Calculated properties

## Ba2 Ca1 O6 Pd3 in No. 69, substitutional Sr on the Ba site (8-fold site), 12.5% Sr doping
DFT-HSE06 results
a: 8.745 Å
lattice parameter b: 11.43 Å
c-axis lattice parameter: 14.97 Å
average distance from the dopant site to its 8 nearest neighbors: 2.735 Å
relative change in volume per atom: -1.073 %

## Co1 Mn3 in No. 194, substitutional Mo on the Mn site, on 1 of 18 sublattice sites
DFT-r2SCAN results
a: 4.948 Å
c-axis lattice parameter: 3.948 Å
average distance from the dopant site to its 12 nearest neighbors: 2.511 Å
relative change in volume per atom: 2.349 %

## Au3 Cu1 Pd2 Sn6 in No. 164
DFT-r2SCAN results
a: 4.200 Å
c-axis lattice parameter: 16.56 Å
calculated density: 10.36 g/cm3
nearest-neighbor distance averaged over all atoms: 2.726 Å
shortest interatomic distance: 2.662 Å

## A15 V3Si in No. 223, substitutional Mg on the Si site, on 1 of 8 sublattice sites
DFT-r2SCAN results
a: 4.709 Å
average distance from the dopant site to its 12 nearest neighbors: 2.732 Å
relative change in volume per atom: 1.720 %

## In4 Pd1 Zn1 in No. 123
DFT-r2SCAN results
a: 4.548 Å
c-axis lattice parameter: 6.493 Å
calculated density: 7.804 g/cm3
nearest-neighbor distance averaged over all atoms: 2.780 Å
shortest interatomic distance: 2.774 Å

## Ta5B2P in Fmmm
DFT-r2SCAN results
a: 8.722 Å
lattice parameter b: 8.723 Å
c-axis lattice parameter: 11.47 Å

## Cu1 Ir2 Zn5 in No. 139
DFT-r2SCAN results
a: 5.345 Å
c-axis lattice parameter: 7.445 Å

## Au1 Ca2 Ge4 Pt3 in No. 21
DFT-r2SCAN results
a: 6.173 Å
lattice parameter b: 6.180 Å
c-axis lattice parameter: 10.06 Å

## Nb4Pt in Fmmm
DFT-r2SCAN results
a: 3.493 Å
lattice parameter b: 4.359 Å
c-axis lattice parameter: 22.83 Å
calculated density: 10.83 g/cm3
nearest-neighbor distance averaged over all atoms: 2.773 Å
shortest interatomic distance: 2.759 Å

## Al7 P5 Sb2 in No. 8, substitutional Ru on the Al site (site 1 of 7), on 1 of 21 sublattice sites
DFT-r2SCAN results
a: 6.943 Å
lattice parameter b: 3.974 Å
c-axis lattice parameter: 23.10 Å
average distance from the dopant site to its 4 nearest neighbors: 2.334 Å
relative change in volume per atom: -0.770 %

## Co1 Fe1 Mn2 in No. 25, substitutional Cu on the Mn site (next to 2 Co, 4 Fe and 6 Mn), on 1 of 16 sublattice sites
DFT-PBEsol results
remark: doubtful
a: 2.441 Å
lattice parameter b: 3.890 Å
c-axis lattice parameter: 4.252 Å
average distance from the dopant site to its 12 nearest neighbors: 2.455 Å
relative change in volume per atom: 0.602 %

## Bi1 Cu4 Ni6 Sn3 in No. 8, substitutional Ga on the Sn site (8-fold site), on 1 of 9 sublattice sites
DFT-r2SCAN results
a: 8.340 Å
lattice parameter b: 3.844 Å
c-axis lattice parameter: 12.74 Å
average distance from the dopant site to its 8 nearest neighbors: 2.458 Å
relative change in volume per atom: -0.926 %